DFT results

compound & symmetry & system & method & remark & result \\
\hline
LiMgSb & P63mc & - & PET-OMat-S (machine-learned potential) & - & lowest ω$_{opt}$(Γ) (< 0 if imaginary) 55.28 cm-1; direction-averaged lattice contribution to the thermal conductivity at room temperature 3.068 W/m·K; lattice thermal conductivity κ$_{⊥}$ (normal to c) at room temperature 3.010 W/m·K; κ$_{ph}$ ∥ c at room temperature 3.183 W/m·K; directionally averaged lattice thermal conductivity at room temperature without isotope scattering 3.086 W/m·K \\
SeTeZn$_{2}$ & P3m1 & pressurized to 1 GPa & PET-MAD-S 1.6+D3(BJ) (machine-learned potential) & - & lowest ω$_{opt}$(Γ) (< 0 if imaginary) 29.33 cm-1 \\
Hg$_{6}$S$_{4}$SeTe & P3m1 & - & r²SCAN & - & lowest ω$_{opt}$(Γ) (< 0 if imaginary) 12.03 cm-1 \\
chromium(II) oxide (CrO) & P4$_{2}$/mmc & - & r²SCAN & not the ground state & lowest ω$_{opt}$(Γ) (< 0 if imaginary) 210.2 cm-1 \\
YHBrI & R3m & - & HSE06+D3(BJ) & - & lowest ω$_{opt}$(Γ) (< 0 if imaginary) 92.45 cm-1 \\
Ge$_{2}$Si$_{2}$TaZr & C2/m & - & PBEsol & - & lowest ω$_{opt}$(Γ) (< 0 if imaginary) 122.6 cm-1; electron-phonon coupling constant λ 0.596; 300 K electron mean free path 4.946 nm \\
Se$_{3}$SiTl$_{2}$ & P-1 & (001) plane strained biaxially by -1.6% & r²SCAN & - & lowest ω$_{opt}$(Γ) (< 0 if imaginary) 25.23 cm-1 \\
Ag$_{3}$Ga & Pm-3m & - & PET-MAD-S 1.6 (machine-learned potential) & - & lowest ω$_{opt}$(Γ) (< 0 if imaginary) 88.63 cm-1 \\
Br$_{3}$Te & Cm & - & PET-OMat-S+D3(BJ) (machine-learned potential) & - & lowest ω$_{opt}$(Γ) (< 0 if imaginary) 25.28 cm-1 \\
LaCu2GeSi & I4mm & - & PBEsol & - & lowest ω$_{opt}$(Γ) (< 0 if imaginary) 75.28 cm-1 \\
CaF$_{6}$Rb$_{2}$Zn & Fm-3m & - & PBEsol & - & lowest ω$_{opt}$(Γ) (< 0 if imaginary) 58.63 cm-1; average high-frequency dielectric constant 2.346; isotropically averaged refractive index n(λ → ∞) 1.532; linear birefringence (e-ray index minus o-ray index) 0.000 \\
Bi2O2BrI & P4mm & - & r²SCAN+D3(BJ) & - & lowest ω$_{opt}$(Γ) (< 0 if imaginary) 50.68 cm-1 \\
As$_{4}$CdSi$_{2}$Zn & I-4 & (100) plane strained biaxially by +2% & PET-MAD-S 1.6 (machine-learned potential) & - & lowest ω$_{opt}$(Γ) (< 0 if imaginary) 64.66 cm-1 \\
CoIrMgZr & F-43m & +3% equibiaxial strain in (110), other strain components zero & MACE-MPA-0 (machine-learned potential) & - & lowest ω$_{opt}$(Γ) (< 0 if imaginary) 139.2 cm-1 \\
chromium monoboride (CrB) & Pnma & - & SevenNet-0 (machine-learned potential) & - & lowest ω$_{opt}$(Γ) (< 0 if imaginary) 169.1 cm-1 \\
Cr$_{3}$Nb & Immm & - & HSE12s & - & lowest ω$_{opt}$(Γ) (< 0 if imaginary) 194.6 cm-1 \\
Al$_{2}$N$_{3}$Sc & I-4m2 & pressurized to 5 GPa & r²SCAN & - & lowest ω$_{opt}$(Γ) (< 0 if imaginary) 214.6 cm-1; direction-averaged lattice contribution to the thermal conductivity at room temperature 102.8 W/m·K; lattice thermal conductivity κ$_{⊥}$ (normal to c) at room temperature 129.3 W/m·K; directionally averaged lattice thermal conductivity at room temperature without isotope scattering 102.8 W/m·K \\
Cu$_{4}$Pd & I4/m & uniaxial [001] strain of +0.75% & r²SCAN & - & lowest ω$_{opt}$(Γ) (< 0 if imaginary) 144.5 cm-1 \\
MgSTe$_{3}$Zn$_{3}$ & R3m & with the lattice vectors of CdZn$_{3}$STe$_{3}$ & PBEsol & - & lowest ω$_{opt}$(Γ) (< 0 if imaginary) 56.12 cm-1 \\
Al$_{2}$B$_{2}$GaN$_{5}$ & Cm & - & HSE06 & - & lowest ω$_{opt}$(Γ) (< 0 if imaginary) 183.3 cm-1 \\
AsGa$_{3}$InNP$_{2}$ & Pmm2 & +3% equibiaxial strain in (001), other strain components zero & MACE-MPA-0 (machine-learned potential) & - & lowest ω$_{opt}$(Γ) (< 0 if imaginary) 72.13 cm-1 \\
Rh2Ga2Ge & P-3m1 & - & HSE06 & - & lowest ω$_{opt}$(Γ) (< 0 if imaginary) 122.5 cm-1 \\
Na$_{2}$O$_{4}$RbSb & I-42m & - & PBEsol & - & lowest ω$_{opt}$(Γ) (< 0 if imaginary) 93.36 cm-1; average high-frequency dielectric constant 2.913; isotropically averaged refractive index n(λ → ∞) 1.707; linear birefringence (e-ray index minus o-ray index) 0.018 \\
AlIn$_{2}$N$_{2}$Sb & P3m1 & - & PBEsol & - & lowest ω$_{opt}$(Γ) (< 0 if imaginary) 25.17 cm-1 \\